Calculated properties

| Formula | System | Theory | Remark | O IAO charge (ground state) [e] |
|---|---|---|---|---|
| SiO2 on Si(001) (model 3) | O atom (bonded to 2 Si at 1.61 Å with an angle of 140°; 3.6 Å from the defect's centre; 3.0 Å into the amorphous SiO2 from the interface) at a Si dangling bond (backed by three Si, a centre of the Pb family) with added SH (charge 0; 0.3 Å into the amorphous SiO2 from the interface) in a stack | HSE | one small model of the interface | -0.92 |
| a-HfO₂-coated a-InGa₃Zn₂O₈ | O atom (bonded to 1 Ga at 1.81 Å and 2 Zn at 1.92 to 1.93 Å; 5.3 Å from the defect's centre; 0.3 Å into the amorphous InGa3Zn2O8 from the interface) at an O vacancy (charge 0; 1.1 Å into the amorphous HfO2 from the interface) in a stack | HSE | one small model of the interface | -1.12 |